r²SCAN predicts that rhombohedral Ag3Pd3O8 (space group R-3m) has an average volume per atom of 13.7 Å3/atom.
r²SCAN gives monoclinic BaCaSi2O6 (space group C2/c) an average volume per atom of 13.7 Å3/atom.
r2SCAN+rVV10 gives TlAl2F7 (space group Pmma) an average volume per atom of 13.7 Å3/atom.
r²SCAN predicts that ZrIr3B4 (space group P63/m) has a density ρ of 13.44 g/cm^3, an E_compound − E_competing phases of 4 meV/atom, a cohesive energy (E_coh) of 7.05 eV atom⁻¹ and a total density of states (TDOS) at E_F of 0.32 per eV per atom.
PBE0 predicts that cubic ZrPtSn (space group F-43m) has a calculated E_g^dir of 2.83 eV and a density ρ of 10.47 g/cm^3.
r²SCAN gives orthorhombic LiScAl2O5 (space group Cmcm) a formation energy from the elements of -3.24 eV atom⁻¹.
r2SCAN+U gives monoclinic La2NiVO6 (space group P21/c) a formation energy from the elements of -2.99 eV atom⁻¹.
GGA-PBE gives monoclinic ZnIn2S4 (space group C2/m) a formation energy from the elements of -0.52 eV atom⁻¹.
r²SCAN gives orthorhombic PtCuGa (space group Imm2) a magnetization M of 0.00 Bohr magnetons per atom.
r2SCAN+rVV10 predicts that tetragonal Ta7S (space group P4/nmm) (NSP calculation) has a density ρ of 15.35 g/cm^3, a cohesive energy (E_coh) of 7.95 eV atom⁻¹ and a total density of states (TDOS) at E_F of 0.881 per eV per atom.
r2SCAN+D3 predicts that gamma-CuBr has a calculated electronic band gap of 0.95 eV. When it is measured, the band gap is 3.08 eV (cubic (Td), single crystal, direct).
HSE06 predicts that Ca2I2O7 (space group C2/m) has a calculated E_g^dir of 4.12 eV.
GGA-PBE predicts that cubic CsTaF6 (space group Fm-3m) has a calculated E_g^dir of 6.55 eV.
r2SCAN+rVV10 predicts that BaCaI4 (space group C2/m) has a formation energy from the elements of -1.90 eV atom⁻¹.
HSE06 predicts that trigonal LiSr4AsSe3 (space group P3m1) has a calculated electronic band gap of 1.99 eV.
GGA-PBE gives tetragonal SrLa2ZnO5 (space group I4/mcm) a density ρ of 6.22 g/cm^3, an E_compound − E_competing phases of 58 meV/atom and a cohesive energy (E_coh) of 5.74 eV atom⁻¹.
r2SCAN+rVV10 gives Cs2(N3)Br (space group P4/mmm) a density ρ of 3.87 g/cm^3, an E_compound − E_competing phases of 28 meV/atom and a cohesive energy (E_coh) of 3.74 eV atom⁻¹.
r²SCAN predicts that tetragonal ZrFe4Al8 (space group I4/mmm) has a largest atom-resolved magnetic moment of 1.90 μB, a net magnetization of 0.41 T, a magnitude of the spin polarization at the Fermi level of 8 % and a magnetic energy difference ΔE = E_other − E_FM (lowest-energy other order) of 13 meV per magnetic atom.
r²SCAN gives orthorhombic LaPt3O6 (space group Cmmm) (remark: the magnetic order is undecided) a magnetization M of 0.04 Bohr magnetons per atom.
GGA-PBE predicts that monoclinic Na3Mn2Sn2S8 (space group P2) has a density ρ of 2.87 g/cm^3, an E_compound − E_competing phases of 63 meV/atom and a cohesive energy (E_coh) of 3.48 eV atom⁻¹.
r²SCAN predicts that tetragonal BaPbZr2O6 (space group P4/mmm) has an average volume per atom of 14.6 Å3/atom.
HSE06 predicts that Na2ThF6 (space group P321) has a calculated E_g^dir of 9.10 eV, a density ρ of 5.41 g/cm^3 and an E_compound − E_competing phases of -25 meV/atom.
r²SCAN gives trigonal AuCdSn (space group P-3m1) an average volume per atom of 25.4 Å3/atom.
r2SCANh gives monoclinic Zn2GaPN4 (space group Pc) an average volume per atom of 10.6 Å3/atom.